Formula; Symmetry; Case; Method; Remark; ΔE_f [eV/atom]
monoclinic In3AlP2As2; No. 8; -; PET-OMat-S (machine-learned potential); -; -0.30
NbWO4; Pmn21; -; r2SCAN meta-GGA; -; -2.39
tetragonal Sr2ZrSnO6; No. 87; -; GGA-PBE; doubtful: it includes the strain energy of another functional's geometry; -2.69
Al4Se3S; P3m1; -; rSCAN; doubtful: it includes the strain energy of another functional's geometry; -0.88
tetragonal Zr2HfSiO8; No. 82; -; GGA-PBE; -; -3.22
trigonal AuInTe2; No. 156; -; GGA-PBEsol; -; -0.14
Sn2PbSi5; Cmm2; -; r2SCAN meta-GGA; -; 0.23
monoclinic ordered Hf0.5Ti0.5I4; No. 3; -; MS2; doubtful: it includes the strain energy of another functional's geometry; -0.96
Ba2ZrTiO6; Fm-3m; -; GGA-PBEsol; -; -3.31
tetragonal Ba2SnTiO6; No. 99; Pm before optimization; DFT-LDA; doubtful: it includes the strain energy of another functional's geometry; -3.02
antiperovskite Cr3GaN; No. 221; -; GGA-PBEsol; -; -0.37
tetragonal La2PbGeO6; No. 123; -; DFT-LDA; doubtful: it includes the strain energy of another functional's geometry; -2.19